Calculated properties

Calculations on an O atom (neighbours Ga at 1.82 Å (which has 4 O), In at 2.04 Å (5 O), In at 2.26 Å (4 O); 3.21 Å from the defect) at an O vacancy (charge 0; the missing O was bonded to 2 In and 1 Ga; nearest metals In at 1.9 Å, In at 2.0 Å, Ga at 2.9 Å, Zn at 3.9 Å and Zn at 4.0 Å) in low-density a-InGaZnO<sub>4</sub> (ρ = 5.53 g/cm³) with r2SCAN (remark: such values missed their lab check; a learned potential made the glass) yield a C_Q (e²qQ/h) of ¹⁷O of 4.29 MHz and a η<sub>Q</sub> of 0.27.